When ZnPb<sub>6</sub>Se<sub>7</sub> [R-3m] (+3.6% uniaxial strain parallel to [0001]) is calculated with PBEsol, the mean transverse strain is -1.337 %.

When 2H delafossite copper aluminum oxide (-4.5% uniaxial strain parallel to [0001]) is calculated with PBEsol (remark: doubtful), the mean transverse strain is 1.486 %.

We ran r²SCAN on stannite SnHgCu<sub>2</sub>Se<sub>4</sub> (+4.5% uniaxial strain parallel to [001]) and found that its mean transverse strain is -1.741 %.

When ordered Ga<sub>0.5</sub>Al<sub>0.5</sub>P<sub>0.875</sub>As<sub>0.125</sub> [P3m1] (+0.5% uniaxial strain parallel to [0001]) is calculated with PBEsol, the mean transverse strain is -0.094 %.

When NbAsO<sub>5</sub> (niobium oxide arsenate) [P4/nmm] (+1% uniaxial strain parallel to [110]) is calculated with PBE, the mean transverse strain is -0.401 %.

We ran PBE on PtLiF<sub>6</sub> [R-3] (+0.5% uniaxial strain parallel to [0001]) and found that its mean transverse strain is -0.208 %.

When ordered Mg<sub>0.25</sub>Cd<sub>0.5</sub>Zn<sub>0.25</sub>S [P3m1] (-3.6% uniaxial strain parallel to [11-20]) is calculated with PBEsol, the mean transverse strain is 1.185 %.

When W<sub>2</sub>Si<sub>3</sub>C<sub>5</sub> [R3m] (+1% uniaxial strain parallel to [0001]) is calculated with PBEsol, the mean transverse strain is -0.246 %.

We ran PBEsol on ScAlO<sub>3</sub> (scandium aluminate) [R32] (+2% uniaxial strain parallel to [0001]) and found that its mean transverse strain is -0.465 %.

We ran PBEsol on Cd2ZnTe3 [I-4m2] (-3% uniaxial strain along [001]) and found that its mean transverse strain is 1.213 %.

We ran PBE on AgIn [P-6m2] (+2.25% uniaxial strain along [11-20]) and found that its mean transverse strain is -0.866 %.

We ran PBE on MgNb<sub>2</sub>O<sub>6</sub> (magnesium niobate) [P-42<sub>1</sub>m] (+0.75% uniaxial strain parallel to [110]) and found that its mean transverse strain is -0.117 %.

When Pb<sub>3</sub>S<sub>2</sub>Se [P-3m1] (+1.5% uniaxial strain parallel to [11-20]) is calculated with PBEsol, the mean transverse strain is -0.473 %.

We ran r²SCAN on Ta<sub>2</sub>NbTi<sub>2</sub>C<sub>5</sub> [R3m] (-2.25% uniaxial strain parallel to [0001]) and found that its mean transverse strain is 0.528 %.

When La<sub>4</sub>Ni<sub>3</sub>O<sub>10</sub> (La4310) [I4/mmm] (+1.5% uniaxial strain parallel to [001]) is calculated with PBEsol, the mean transverse strain is -0.466 %.

When InS (indium monosulfide) [I4/mcm] (+1.5% uniaxial strain parallel to [110]) is calculated with r²SCAN, the mean transverse strain is -0.397 %.